DFT-PBEsol gives the band of the bend of OH bonded to two Al (mixed with the Al-O stretch of OH bonded to two Al; the 5th highest in wavenumber of 5 such; 2 modes per cell) at the reacting site after the step O-H* + MoCl5 → O-MoCl4* + HCl on hydroxyl-terminated α-Al2O3(0001) (15.3 μ-OH/nm²) (1.4 nm² surface cell) (remark: not checked against measurements; the product may have lower forms; less sure, as it couples to atoms that were held) an out-of-plane IR intensity per cell of 20 km/mol.
TASK gives a regular Hf atom (as a self-trapping site) near the interface of amorphous HfO2 on amorphous SiO2 (1.7 Å from interface 1 in a-HfO2, coordinated by 6 O) (remark: one site in one model; the glass itself may hold the carrier; the same calculation in HSE06 missed its lab check) a (0/-1) charge transition level above the VBM of amorphous HfO2 of 4.69 eV and a (-1/-2) charge transition level above the VBM of amorphous HfO2 of 4.91 eV.
DD-r2SCAN gives Si on Zr's site in monoclinic ZrO2 (P21/c) (net spin 0 μB at charge 0 and 1 μB at charge -1, in a metastable form at charge 0) an acceptor ionization energy (0/-) of 4.79 eV and a (0/-) level's depth below the conduction band minimum of 1.22 eV.
optB88-vdW//rev-vdW-DF2 predicts that Al(CH3CH(CH2)CH3)3 adsorbed on Al/Ni-terminated NiAl(110) precovered with 3.0 (Cp) per nm² (supercell area of 1.64 nm²) (remark: a rough estimate, and no saddle; the path's top lies elsewhere) has an energy barrier for the molecule to penetrate the adlayer, relative to the gas phase of 0.48 eV.
harmonic transition-state theory on RPBE//rev-vdW-DF2 gives the reaction Ru(cymene)(chd)* → Ru(cyclo[CH2CHCHCHCHCH])(cymene)* + H* on Ru(0001) precovered with 10.1 H per nm² (1.59 nm² cell, chd: 1,3-cyclohexadiene, cymene: p-cymene) (remark: the search may have missed a lower arrangement of the layer; may be too fast, as any rise to the separated fragments isn't counted; the reactant is unbound in this method, so this means little) a lg(k_fwd/s⁻¹) at 200 °C of 13.0, a lg(k_fwd/s⁻¹) at 300 °C of 13.1 and a lg(k_fwd/s⁻¹) at 400 °C of 13.1.
RPBE//r2SCAN+rVV10 predicts that the reaction N (adatom) + As (top layer) → N (top layer) + As (adatom) (an adatom's exchange into the top layer) on clean (110) surface of AlAs (1.36 nm² supercell) (remark: not checked against measurements; a lower path may exist) has an activation energy barrier (Ea) of 0.23 eV and a reverse activation energy of 1.50 eV.
PBEsol on r2SCAN geometries predicts that Mg on Al's site at the antiphase boundary on (112) in RuAl (Pm-3m) (with a shift of 1/2[11-1], after sliding sideways from the ideal structure) (remark: not checked against measurements) has a segregation energy at the site closest to the fault plane (negative = bound) of -0.518 eV.
RPBE//rev-vdW-DF2 predicts that the decomposition of adsorbed SiI3OH to adsorbed SiI2OH and adsorbed I on the silicon-terminated (10-11) face of hexagonal MoSi2 has a TS energy vs. gas-phase reactant of 1.09 eV.
CCSD(T)//PBE0-D3(BJ) gives the gas-phase reaction TiCp2Me2 + NH3 → TiCpMe2(NH2) + CpH (remark: not checked against measurements) a heat of reaction at 298 K (ΔH, negative if exothermic) of 79.8 kJ mol⁻¹.
r2SCAN+rVV10 predicts that the band of the twist of CH2 bonded to C and S (mixed with the rock of CH3 bonded to C; the higher in wavenumber of 2 such; one mode per cell) at the reacting site after the step EtSH → SEt* + H* (EtSH dissociates at a bond to H) on bare Co(0001) (0.8 nm² cell) (remark: the product may have lower forms) has a contribution of the assigned motion to the band of 42 %.
optB88-vdW//rev-vdW-DF2 gives RhCl3(ad) + SiH3(ad) → RhCl2(ad) + SiH3Cl(ad) on RhSi(011) (MnP prototype, Si termination, b < a < c) (remark: the same calculation in rev-vdW-DF2 missed its lab check; further bonds break past the saddle; the top lies below the separated reactants or products) an activation energy Ea (reference: reactants adsorbed separately) of 0.21 eV.
DFT (r2SCAN) gives an H atom (of a hydroxyl; nearest O at 1.011 and 1.46 Å; its O has Zn at 1.90 Å (which has 4 O), In at 2.10 Å (6 O)) at interstitial H (charge -1; as a hydroxyl; nearest metals Zn at 2.3 Å, Zn at 2.4 Å, In at 2.5 Å, In at 2.7 Å and In at 3.3 Å) in amorphous phase of In-Ga-Zn-O with 2:1:2 cation stoichiometry (remark: such values missed their lab check, which had only other elements; a learned potential made the glass; metals trap two of the electrons, and in HSE06 such forms are almost never as stable as charge +1; includes a lasting rearrangement of the glass) a C_Q (e²qQ/h) of ²H of 0.163 MHz and an asymmetry ηQ of the quadrupole coupling tensor of 0.06.
rev-vdW-DF2 gives antimony incorporated at one Al lattice site 2.3 Å beneath the Al-terminated (001) surface of CuAl2 (θ) (remark: this method missed its lab check on pure metals) a reaction energy of Sb-for-Al substitution by SbH3 gas, with 3/2 H2(g) and solid Al as by-products of -0.51 eV and a segregation energy relative to the equivalent site 4.7 Å below the surface (negative if this site is favored) of 0.04 eV.
optB88-vdW//rev-vdW-DF2 predicts that the reaction Hf(N(CH3)2)4(NH)* → Hf(N(CH3)2)4* + NH* on Hf/N-terminated HfN(100) (remark: this method puts whole depositions too far uphill; the program warned about an electronic state) has a reaction energy at infinite separation of the adsorbed species of 1.78 eV.
r2SCAN on HSE06 geometries gives hafnium at an interstitial site (Hf_i) in Si (q = +1, S = 3/2, approximately Td symmetry) a sum of Hf atomic spin populations of 0.73 electrons and a sum of Si atomic spin populations of 2.27 electrons.
DFT (r2SCAN) predicts that substitutional gadolinium on the gallium site (Gd_Ga) in GaN (neutral charge state) has an off-center displacement of Gd of 0.05 Å.
scalar-relativistic MP2 gives the Mn–Xe pair (neutral atoms, isolated) (lowest-lying state found, measured from the free-atom dissociation limit) (remark: not checked against measurements) an interaction energy at a separation of 2.8 Å of 0.630 eV, an interaction energy at a separation of 3 Å of 0.376 eV, an interaction energy at a separation of 3.25 Å of 0.185 eV, an interaction energy at a separation of 3.5 Å of 0.077 eV and an interaction energy at a separation of 3.75 Å of 0.020 eV.
transition-state theory on HSE06-D3(BJ)//r2SCAN+rVV10 predicts that the reaction N-H* + IMe → N* and (IMe·H)* (IMe = 1,3-dimethylimidazol-2-ylidene) on amorphous Si3N4 with 4.3 NH2 and 4.3 NH per nm² (1.16 nm² cell, gas at 10 Pa) (remark: r2SCAN+rVV10 missed its lab check on sticking probabilities; its edge-sharing tetrahedra may be unusually reactive; one patch of a glass that a learned potential made; the product can fall back, so it assumes a further step that takes 1 s; the slab has a lower form) has a log10 of the net rate per site in s⁻¹ at 150 °C, ignoring competing reactions of -7.4, a log10 of the net rate per site in s⁻¹ at 250 °C, ignoring competing reactions of -8.6, a log10 of the net rate per site in s⁻¹ at 350 °C, ignoring competing reactions of -9.4 and a log10 of the net rate per site in s⁻¹ at 450 °C, ignoring competing reactions of -10.0.
harmonic transition-state theory on r2SCAN+rVV10//rev-vdW-DF2 predicts that the elementary step AlCl2* + * → AlCl* + Cl* on Mo(110) (remark: the same calculation in rev-vdW-DF2 missed its lab check on barriers) has a lg(k_fwd/s⁻¹) at 200 °C of 12.1, a lg(k_fwd/s⁻¹) at 300 °C of 12.1, a lg(k_fwd/s⁻¹) at 400 °C of 12.2 and a log10 of the reverse reaction rate per site in s⁻¹ at unit coverages and 300 °C of 5.6.
rev-vdW-DF2//r2SCAN+rVV10 predicts that SiF2 adsorbed on α-cristobalite SiO2(101) with 4.9 single silanols per nm² (coverage 0.61 per nm², reacted: SiOHF2 (with OH from the surface, on Si)) (remark: the same calculation in r2SCAN+rVV10 missed its lab check; other products may be lower) has a reactive chemisorption energy, gas-phase reference (negative = exothermic) of -1.52 eV.
hybrid DFT (HSE06) predicts that nickel at an interstitial site (Ni_i) in tetragonal rutile SnO2 (remark: a lower state may be missing; less sure for a partly filled d or f shell; the host's gap may be too narrow; this method missed its lab check) has a (3+/2+) level relative to the valence band maximum of 0.40 eV and a (3+/2+) level's depth below the conduction band minimum of 2.46 eV.
DFT (r2SCAN) predicts that a complex of substitutional germanium on the aluminum site and substitutional silicon on the aluminum site (Ge_Al–Si_Al) in AlN (most stable geometry for each charge state) (remark: its two charges lie on unlike sites or axes; not checked against measurements) has a (0/2-) level relative to the valence band maximum of 4.78 eV, a dε(0/-2)/dP, referenced to the VBM of 20 meV/GPa and a pressure coefficient of the (0/-2) transition level relative to the conduction band, as depth below the CBM of 22 meV/GPa.
PBEsol + Boltzmann transport predicts that LuPd2Si2 (I4/mmm) (remark: the same calculation in r2SCAN missed its lab check) has an electrical resistivity due to phonon scattering at 673 K, current along a of 54.5 micro-ohm cm, a ρc(673 K), phonon-limited of 23.5 micro-ohm cm and a direction-averaged phonon-limited resistivity at 673 K of 37.9 micro-ohm cm.
r2SCAN+rVV10 predicts that CH on Te's site in free-standing monolayer GaTe (remark: not checked against measurements) has a formation energy when neutral (from graphite, H2 gas and solid Te) of 2.43 eV.